Q: What does PBE+D3(BJ) give for orthorhombic CrO$_{3}$ (Ama2) (-2.4% biaxial strain in the (001) plane)?
A: The longest distance from O to its first shell of neighbours is 1.749 Å and the strain normal to the (001) plane is 1.857 %.

Task: estimate the DFT-PBEsol result for rhombohedral ordered ZnSn$_{0.5}$Si$_{0.5}$O$_{3}$ (R3).
Answer: calculated band gap 2.30 eV